Simulation summary

crystal  system  theory  remark  O K-edge absorption onset at a cross section of 0.25 Mb [eV]  center of gravity of the O K-edge absorption from 528 to 548 eV [eV]  O K-edge NEXAFS peak position (1st of 2) [eV]  O K-edge absorption peak energy (2nd of 2 peaks) [eV]
amorphous InGaZnO₄ quenched at 3 K/ps  O atom (neighbours In at 2.05 Å (which has 5 O), In at 2.06 Å (4 O), In at 2.17 Å (5 O); 3.0 Å from the defect) at an O vacancy (charge +2; the missing O was bonded to 2 In, 1 Ga and 1 Zn; nearest metals In at 2.4 Å, In at 2.5 Å, Zn at 2.5 Å, Ga at 2.9 Å and Ga at 3.4 Å), smeared by 1 eV, energy axis anchored to the peak position measured for ZnO  LAK with a full core hole on r²SCAN geometries  such values missed their lab check; a learned potential made the glass  530.70  537.76  532.9  535.9